Calculated properties

| Formula | Space group | System | Theory | Remark | Result |
|---|---|---|---|---|---|
| tetragonal MoIr (110) | #123 | 7.7 Å film | DFT (LDA) | - | density of states within about 0.2 eV of the Fermi level 1.058 states/eV per atom |
| monoclinic ZrMo2Se4Te2 | #8 | - | DFT-r2SCAN | - | density of states within about 0.2 eV of the Fermi level 0.467 states/eV per atom |
| hexagonal BaNi2Si (11-20) | #194 | 10.0 Å film | DFT-HSE06 | doubtful | density of states within about 0.2 eV of the Fermi level 0.542 states/eV per atom |
| orthorhombic Fe4Co4PtNi | #38 | - | BLYP | - | density of states within about 0.2 eV of the Fermi level 0.998 states/eV per atom; spin polarisation near the Fermi level -53.03 %; largest spin moment on one atom 2.653 μB |
| YAuCuSi2 | - | (100) film, about 10 Å thick, with Cd for the outermost Au | vdW-DF3-opt2 | - | density of states within about 0.2 eV of the Fermi level 0.474 states/eV per atom |
| trigonal HfTaCN (11-20) | #156 | 6.2 Å film | DFT-r2SCAN | - | density of states within about 0.2 eV of the Fermi level 0.495 states/eV per atom |
| HfTa5Mo6 | Immm | (001) surface, 20.4 Å film | DFT-HSE06 | - | density of states within about 0.2 eV of the Fermi level 0.710 states/eV per atom |
| trigonal Hf4Sb2AsP (11-20) | #164 | 7.6 Å film | DFT-r2SCAN | - | density of states within about 0.2 eV of the Fermi level 0.614 states/eV per atom |
| La2Pt2Au | P4/mbm | (100) surface, 11.5 Å film | vdW-DF2 | doubtful | density of states within about 0.2 eV of the Fermi level 0.657 states/eV per atom |
| hexagonal LuCuAl (10-10) | #189 | 6.0 Å film | DFT-PBEsol | doubtful | density of states within about 0.2 eV of the Fermi level 0.906 states/eV per atom |
| tetragonal YRh2Zn4 (001) | #136 | 10.3 Å film | DFT-PBEsol | - | density of states within about 0.2 eV of the Fermi level 0.455 states/eV per atom |
| ZrTiPd | P4/mmm | (101) surface, 12.2 Å film | MVS | - | density of states within about 0.2 eV of the Fermi level 0.902 states/eV per atom |
| rock salt YS (001) | - | 16.4 Å film | DFT-HSE06 | - | density of states within about 0.2 eV of the Fermi level 0.334 states/eV per atom |
| Ta2Si | I4/mcm | (100) surface, 9.2 Å film | DFT-PBEsol | - | density of states within about 0.2 eV of the Fermi level 0.875 states/eV per atom |
| Sn4SbAs2 | I-42m | (101) surface, 15.7 Å film | HSE12s | - | density of states within about 0.2 eV of the Fermi level 0.319 states/eV per atom |
| Sr3Mg2Al4 | C2/m | (010) surface, 7.2 Å film | optB88-vdW | - | density of states within about 0.2 eV of the Fermi level 0.611 states/eV per atom |